| compound | space group | case | functional | result |
|---|---|---|---|---|
| BaSeO4 | I4_1/a | T = 300 K | r2SCAN | intragranular κ_lat along the a axis (grain size 100 nm) 1.5 W m⁻¹ K⁻¹; intragranular κ_lat along the b axis (grain size 100 nm) 1.5 W m⁻¹ K⁻¹; intragrain lattice thermal conductivity along c for a grain size of 100 nm 1.2 W m⁻¹ K⁻¹ |
| Na3Gd(CO3)3 | Ama2 | T = 300 K | r2SCAN | intragranular κ_lat along the a axis (grain size 100 nm) 1.2 W m⁻¹ K⁻¹; intragranular κ_lat along the b axis (grain size 100 nm) 1.1 W m⁻¹ K⁻¹; intragrain lattice thermal conductivity along c for a grain size of 100 nm 1.0 W m⁻¹ K⁻¹ |
| Fe2(C2O4)(HPO4)2·2H2O | P-1 | T = 300 K | r2SCAN+U+rVV10 | intragranular κ_lat along the a axis (grain size 100 nm) 2.2 W m⁻¹ K⁻¹; intragranular κ_lat along the b axis (grain size 100 nm) 2.3 W m⁻¹ K⁻¹; intragrain lattice thermal conductivity along c for a grain size of 100 nm 2.6 W m⁻¹ K⁻¹ |
| CsB3O5 | P2_12_12_1 | T = 300 K | r2SCAN | intragranular κ_lat along the b axis (grain size 100 nm) 1.8 W m⁻¹ K⁻¹ |
| RbVO(PO4) | P2_12_12_1 | T = 300 K | r2SCAN+U | intragranular κ_lat along the a axis (grain size 100 nm) 1.1 W m⁻¹ K⁻¹; intragranular κ_lat along the b axis (grain size 100 nm) 1.1 W m⁻¹ K⁻¹; intragrain lattice thermal conductivity along c for a grain size of 100 nm 1.1 W m⁻¹ K⁻¹ |
| Be2(BO3)F | R-3c | T = 300 K | r2SCAN | intragranular κ_lat along the a axis (grain size 100 nm) 12 W m⁻¹ K⁻¹; intragranular κ_lat along the b axis (grain size 100 nm) 12 W m⁻¹ K⁻¹; intragrain lattice thermal conductivity along c for a grain size of 100 nm 11 W m⁻¹ K⁻¹ |
| CaYMo2O8 | I-4 | T = 300 K | r2SCAN+U | intragranular κ_lat along the a axis (grain size 100 nm) 2.8 W m⁻¹ K⁻¹; intragranular κ_lat along the b axis (grain size 100 nm) 2.8 W m⁻¹ K⁻¹; intragrain lattice thermal conductivity along c for a grain size of 100 nm 1.8 W m⁻¹ K⁻¹ |
| NbP4O12 | C2/c | T = 300 K | r2SCAN | intragranular κ_lat along the a axis (grain size 100 nm) 2.4 W m⁻¹ K⁻¹; intragranular κ_lat along the b axis (grain size 100 nm) 1.6 W m⁻¹ K⁻¹; intragrain lattice thermal conductivity along c for a grain size of 100 nm 1.5 W m⁻¹ K⁻¹ |
| YCu3(OH)6Cl3 | P-3m1 | T = 300 K | r2SCAN | intragrain lattice thermal conductivity along c for a grain size of 100 nm 1.0 W m⁻¹ K⁻¹ |
| K2Pd(SO4)2 | P-1 | T = 300 K | r2SCAN | intragranular κ_lat along the a axis (grain size 100 nm) 2.0 W m⁻¹ K⁻¹; intragrain lattice thermal conductivity along c for a grain size of 100 nm 0.77 W m⁻¹ K⁻¹ |